Computed values

Formula & Symmetry & System & Functional & Remark & Result \\
\hline
Cu₄Ge₅Si₃Sr₄ & Cm & - & PET-MAD-S 1.6 (machine-learned potential) & - & mean atomic volume 20.1 Å³ per atom \\
Se₃Sn₂TaTe₅V & Pm & - & PET-OMat-S (machine-learned potential) & doubtful: it includes the strain energy of another functional's geometry & formation energy -0.30 eV atom⁻¹ \\
(111)-oriented vacancy-ordered double perovskite potassium hexachlorotitanate surface & - & 11.2 Å thin film & PBEsol & - & electron affinity 4.59 eV \\
β-Sr2SiO4 & P21/c & S substituting for O (site 3 of 4), 1 in 16 & r2SCAN & - & substitution energy 3.67 eV \\